Computed values

* cubic BaF$_2$ [Fm$\bar{3}$m, cubic]: DFT-PBEsol formation energy -3.93 eV/atom [experiment: formation enthalpy = -287 kcal/mol (fluorite type, 298 K)]
* trigonal LiCaScF$_6$ [P3, trigonal]: DFT (r2SCAN) formation energy -3.97 eV/atom
* orthorhombic HfZr$_3$N$_4$ [Pmmm, orthorhombic]: DFT (r2SCAN) formation energy -1.99 eV/atom
* NiPt3Al8 [Pm-3m]: OFR2 formation energy -0.81 eV/atom
* tetragonal Ge$_5$Se$_4$Te [I4/mmm, tetragonal]: PET-MAD-S 1.6 (machine-learned potential) formation energy -0.10 eV/atom
* cubic Rb$_2$AgAlCl$_6$ [Fm$\bar{3}$m, cubic]: DFT (r2SCAN) formation energy -1.79 eV/atom
* cubic Zr$_4$GeSn$_3$ [P$\bar{4}$3m, cubic]: SCAN (remark: doubtful: it includes the strain energy of another functional's geometry) formation energy 0.45 eV/atom
* monoclinic TaNbPt$_2$ [C2/m, monoclinic]: DFT-PBEsol formation energy -0.66 eV/atom
* monoclinic Cu$_2$NiSnO$_4$ [P2/m, monoclinic]: DFT (r2SCAN) formation energy -1.16 eV/atom
* monoclinic YSc$_3$Al$_4$Si$_4$ [Cm, monoclinic]: rev-vdW-DF2 (remark: doubtful: it includes the strain energy of another functional's geometry) formation energy -0.60 eV/atom
* tetragonal Hf$_2$AgIn [P4/mmm, tetragonal]: DFT-PBEsol formation energy -0.12 eV/atom
* orthorhombic TaNi$_5$ [Cmmm, orthorhombic]: optB86b-vdW (remark: doubtful: it includes the strain energy of another functional's geometry) formation energy -0.25 eV/atom
* cubic Ba$_2$GaTaO$_6$ [Fm$\bar{3}$m, cubic]: optB88-vdW (remark: doubtful: it includes the strain energy of another functional's geometry) formation energy -3.08 eV/atom
* monoclinic Cd$_2$SnO$_4$ [C2/m, monoclinic]: DFT (r2SCAN) formation energy -1.46 eV/atom
* Fr2Li3Br5 [C2/m]: r²SCAN+D3(BJ)-ATM formation energy -1.98 eV/atom
* rhombohedral Zn$_3$Al$_2$S$_5$Se [R3, rhombohedral]: MACE-MPA-0 (machine-learned potential) formation energy -0.90 eV/atom